Simulation summary

Compound	System	Theory	Remark	Result
CH₂CHCH₂-precovered Rh(211) (2.8 CH₂CHCH₂ per nm²) with adsorbed NH₂	lateral cell area: 1.07 nm²	RPBE//rev-vdW-DF2	the same calculation in rev-vdW-DF2 missed its lab check on clean surfaces	ΔE_f [NH₃(g)/H₂(g) reference] 0.25 eV; adsorption energy difference from the bare surface (positive if weaker) 0.77 eV
gallium interstitial near the heterointerface of an amorphous Al₂O₃ film on amorphous InGa₃Zn₂O₈	1.8 Å into the amorphous InGa3Zn2O8 from interface 1, bonded to 4 O at charge +3, bonded to 3 O + 1 Zn at charge +1, Fermi level at the VBM of amorphous InGa3Zn2O8, against α-Ga	HISS	one site in one model; not converged with the cell's size; a hybrid's energy for a metal is a doubtful reference; not checked against measurements	ΔH_f (q = +2) -6.13 eV